With HSE06-D3(BJ)//r2SCAN+rVV10, we obtain for the reaction Si-H* + SiHCl3 → Si-SiHCl2* + HCl on hydrogen-terminated silicon (110) surface with one H atom on each topmost Si (cell footprint 1.25 nm²) (remark: r2SCAN+rVV10 missed its lab check on barriers) a barrier height measured from the adsorbed state of 2.44 eV and a transition-state energy relative to the separated reactants of 2.04 eV.
Calculations on the etch step H(g) → H (on its neighbour Ge), with the surface's Ge-Ge parted (the first reaction of H• near the Ge-Ge back bond of (*Ge)2(*GeCl)GeCl) on dimer-reconstructed Ge(100)-(2×1) surface with each dimer atom capped by one Cl (simulation cell with a 1.28 nm² cross-section parallel to the surface) with RPBE//r2SCAN+rVV10 (remark: r2SCAN+rVV10 missed its lab check on barriers; a lower path may exist; another bond may react more easily; semilocal DFT tends to lower or remove radicals' barriers; the saddle may be that of another motion) yield a barrier height measured from the adsorbed state of 0.06 eV, a transition-state energy relative to the separated reactants of 0.14 eV, a transition-state energy relative to the final state, ETS − EFS of 1.06 eV and a highest overall barrier between any state and a later state on the energy profile of 0.14 eV.
Calculations on the etch step (*O)3SiF + CF4(g) → (*O)2SiF2 + *OCF3 (CF4 breaking the Si-O back bond) on SiO2(101) (α-cristobalite, 4.9 F/nm²) (computational cell spanning 1.63 nm² in the surface plane) with r2SCAN+rVV10 (remark: this method missed its lab check on barriers) yield a barrier height ΔE‡ above the adsorbed pre-reaction complex of 3.37 eV, a transition-state energy relative to the separated reactants of 3.13 eV, a back-reaction barrier of 2.75 eV and an overall barrier height (largest energy of any state relative to any preceding state) of 3.37 eV.
With rev-vdW-DF2//r2SCAN+rVV10, we obtain for the etch step *HfF3 + HF(g) → *HfF3-F + H (on 1 O) (HF splitting its H-F bond; once the site has reacted with 3 HF) on amorphous HfO2 at zero adsorbate coverage (simulation cell with a 1.19 nm² cross-section parallel to the surface) (remark: not checked against measurements; a higher saddle may lie on the way; a lower path may exist; one patch of a glass that a learned potential made) a barrier height measured from the adsorbed state of 1.27 eV and a transition-state energy relative to the separated reactants of 0.22 eV.
Calculations on the reaction SiH3* → SiH2* + H* (decomposition of an adsorbed fragment; the group's H moves to a surface Si atom that is three or more bonds from its site, and its Si atom bonds to a surface Ge atom that is two bonds from its site) at the two atoms of one dimer (Si-SiH3 and Si-H) on otherwise clean Si0.5Ge0.5(001)-2×1 with its in-plane lattice constant fixed to that of Si (strain −2.0%) (cell cross-section 2.36 nm² parallel to the surface) with RPBE//r2SCAN+rVV10 (remark: r2SCAN+rVV10 missed its lab check on barriers; a spin crossing wasn't calculated; a state with two lone dangling bonds may have a lower, spin-polarized form; a structure isn't fully relaxed; one random arrangement of the alloy; the reference surface relaxed to a lower form) yield an activation barrier of 1.28 eV and a reverse barrier height Eb,rev of 1.01 eV.
Calculations on the reaction MoO2Cl* + H2 → MoHOCl(OH)* on amorphous Ta2O5 with 4.7 OH per nm², carrying the product of O-H* + MoO2Cl2 → O-MoO2Cl* + HCl (1.27 nm² cell) with optB88-vdW//r2SCAN+rVV10 (remark: not checked against measurements; one patch of a glass that a learned potential made; the adsorbed and transition states count from slightly different forms of the surface; the precursor's own reaction is doubtful; the reference surface relaxed to a lower form; the slab has a lower form) yield a barrier height measured from the adsorbed state of 1.63 eV.
With PBE0-D3(BJ) on r2SCAN+rVV10 geometries, we obtain for the reaction Si-O + HF → Si-F + H-O of one molecule with one Si-O bond in fluorinated silica glass (SiOF) at 7 at.% F (simulated as Si36F8O68) (at the bond with the lowest-energy activated complex found) (remark: barely checked against measurements; the glass is a bond-switching model; probably about 0.2 eV too low, to judge by coupled cluster on molecules; the attacked bond doesn't fully break) a reaction barrier measured from the molecule's most stable state beside the bond of 1.04 eV.
With r2SCAN+rVV10, we obtain for the etch step HBr(g) → Br (on 1 Ti) + H (on 1 C) (HBr breaking its H-Br bond) on bare TiC(100) (1.21 nm² cell) (remark: not checked against measurements; no saddle was found) an energy barrier from the start of the reaction path of 0.00 eV.
With rev-vdW-DF2//r2SCAN+rVV10, we obtain for the reaction SiMe3(NMe2) → SiMe3* + NMe2* (SiMe3(NMe2) = (dimethylamino)trimethylsilane) on bare Cu(100) (1.01 nm² cell) (remark: r2SCAN+rVV10 missed its lab check on barriers; a lower path may exist) a barrier height measured from the adsorbed state of 1.74 eV and a transition-state energy relative to the separated reactants of 0.98 eV.
Calculations on the reaction butanal → C4H7O* + H* (by C-H scission) on bare Ru(0001) (1.01 nm² cell) with r2SCAN+rVV10 (remark: this method missed its lab check on barriers) yield a barrier height measured from the adsorbed state of 0.11 eV and a transition-state energy relative to the separated reactants of -1.56 eV.
Calculations on the reaction NH2* + EtOH → OEt* + NH3 (EtOH = ethanol) on AlN(0001) with 0.75 ML NH2 + 0.25 ML NH3 on the surface Al atoms (cell footprint 1.00 nm²) with optB88-vdW//r2SCAN+rVV10 (remark: r2SCAN+rVV10 missed its lab check on barriers; an unconfirmed saddle; the polar slab has an unscreened field) yield a barrier height measured from the adsorbed state of 2.90 eV and a transition-state energy relative to the separated reactants of 2.39 eV.
With rev-vdW-DF2//r2SCAN+rVV10, we obtain for the reaction SiH3CH3(g) → SiH2CH3* + H* (dissociative adsorption) at two neighbouring top atoms (bare C and bare C) on 4H-SiC(000-1) with all other sites capped by H (cell cross-section 0.98 nm² parallel to the surface) (remark: r2SCAN+rVV10 missed its lab check on barriers; a spin crossing wasn't calculated; its electronic state is in doubt) a ΔE‡ (from the adsorbed state) of 0.11 eV, a transition-state energy relative to the separated reactants of -0.22 eV, a reverse barrier height Eb,rev of 4.12 eV and an energetic span δE, max(Ej − Ei) with state j after state i of 0.11 eV.
Calculations on the reaction SiMe3(NEt2) → C7H18NSi* + H* (by C-H scission, with the H going to the surface's N; SiMe3(NEt2) = (diethylamino)trimethylsilane) on bare TiN(100) surface (cell footprint 1.16 nm²) with r2SCAN+rVV10 (remark: this method missed its lab check on barriers) yield a barrier height measured from the adsorbed state of 1.15 eV and a transition-state energy relative to the separated reactants of 0.14 eV.
With HSE06-D3(BJ)//r2SCAN+rVV10, we obtain for the reaction CH3O3S* + H2 → MeSO3H + H* at a full inhibitor layer of methanesulfonic acid (bound by MeSO3H + OH* → CH3SO3* + H2O; 3.6 per nm²) on a-Al2O3 slab with 7.2 surface OH per nm² (cell footprint 1.11 nm²) (remark: r2SCAN+rVV10 missed its lab check on layers' densities and losses; a lower path may exist; one patch of a glass that a learned potential made; the reference surface relaxed to a lower form; the slab has a lower form) a barrier height measured from the adsorbed state of 2.18 eV and a transition-state energy relative to the separated reactants of 2.08 eV.
Calculations on the reaction C2H2(g) → C2H2* (addition to dangling bonds; one C atom bonds to the bare site) at a bare C atom on otherwise H-terminated diamond (111) surface (C-H at a neighbouring site, 0.88 nm² periodic surface cell) with ωB97M-V//r2SCAN+rVV10 (remark: r2SCAN+rVV10 missed its lab check on barriers) yield a ΔE‡ (from the adsorbed state) of 0.40 eV, a transition-state energy relative to the separated reactants of 0.16 eV, a reverse barrier height Eb,rev of 1.17 eV and an energetic span δE, max(Ej − Ei) with state j after state i of 0.40 eV.
With HSE06-D3(BJ)//r2SCAN+rVV10, we obtain for the reaction SiH2Cl2(g) → SiHCl2* + H* (dissociative adsorption) at the two atoms of one dimer (bare Ge and bare Ge) on clean Ge0.875Sn0.125(001)-(2×1) surface, pseudomorphically strained to Ge (−1.9% strain) (cell cross-section 2.56 nm² parallel to the surface) (remark: r2SCAN+rVV10 missed its lab check on barriers; one random arrangement of the alloy) a ΔE‡ (from the adsorbed state) of 0.61 eV, a transition-state energy relative to the separated reactants of 0.02 eV, a reverse barrier height Eb,rev of 1.78 eV and an energetic span δE, max(Ej − Ei) with state j after state i of 0.61 eV.